Simulation summary

According to r2SCAN+rVV10, Pd_6 on clean Si(100)-p(2×2) with buckled dimers (most stable cluster geometry obtained, surface reaction not included) (remark: this method missed its lab check; an atom lies within the surface; a larger cell may hold a lower, longer shape; rests on an intact structure that is metastable against reacting with the surface; the flat form isn't level) has a cohesive energy per atom of the adsorbed cluster, including its bonding to the surface, vs. free atoms (positive = bound) of 4.54 eV, a fragmentation energy into adsorbed clusters of 4 and 2 atoms of 0.26 eV and a fragmentation energy into adsorbed clusters of 3 and 3 atoms of 0.64 eV.